Simulation summary

With harmonic transition-state theory on RPBE//rev-vdW-DF2, we obtain for Si2Cl6* → 2 SiCl3* on Si-terminated NbSi2(10-12) (remark: the path may rise further; only an estimate, as no saddle converged) a log10 of the reverse reaction rate per site in s⁻¹ at unit coverages and 300 °C of 1.0 and a log10 of the reactive sticking coefficient at 300 °C of -14.8. With harmonic transition-state theory on rev-vdW-DF2, we obtain for the CH3C* → CH3* + C* step on the tetragonal MoSi2(112) surface with Si termination (remark: this method missed its lab check on barriers; the surface itself rearranges) a log10 of the reverse reaction rate per site in s⁻¹ at unit coverages and 300 °C of -3.3. Calculations on the β-Mo2N(001) surface reaction MoF6(ad) + H(ad) → MoF5(ad) + HF(ad) (Mo/N termination) with harmonic transition-state theory on rev-vdW-DF2 (remark: this method missed its lab check on barriers; the saddle has no imaginary mode on a rigid slab; a lower path, on which other bonds change too, may exist; a lower minimum than the products' lies just after the saddle) yield a log10 of the reverse reaction rate per site in s⁻¹ at unit coverages and 300 °C of -6.0. Calculations on *SiH2Br → *SiHBr + *H over W(110) with harmonic transition-state theory on optB88-vdW//rev-vdW-DF2 (remark: the same calculation in rev-vdW-DF2 missed its lab check on barriers) yield a log10 of the reverse reaction rate per site in s⁻¹ at unit coverages and 300 °C of 9.1.